First-principles data

PBEsol ΔSCF on r²SCAN+rVV10 geometries predicts that an N atom (bonded to H and 2 C, and to Si of the surface) of intact adsorbed HNMe2 on surface of dried amorphous SiO2, with exposed Si atoms under strain and 1.4 free OH per square nanometre (adsorbed at a surface density of 0.69 × 10¹⁴ per cm²) (remark: not checked against measurements; one small patch, and a learned potential made the glass; the surface is metastable, as it has a lower form) has a core-level N 1s binding-energy shift (relative to N bonded to H and 2 C in gaseous HNMe2) of 2.54 eV. r²SCAN ΔSCF predicts that the N vacancy paired with a substitutional Ge impurity at the Si site in beta-silicon nitride (charge -1, on the N site with 3 Si at 1.73 to 1.74 Å, atom: N with 2 Si at 1.69 to 1.70 Å and 1 Ge at 1.89 Å, 1.9 Å from the defect) (remark: such values missed their lab check) has a N 1s binding energy shift with respect to the corresponding site in the pristine bulk of -1.09 eV, a N 1s BE shift referenced to the mean over N sites in the pristine host of -1.39 eV, a N 1s initial-state CLS vs. the equivalent site in defect-free bulk of -0.75 eV and a screening contribution to the N 1s binding-energy shift with respect to the corresponding site in the pristine crystal of -0.34 eV.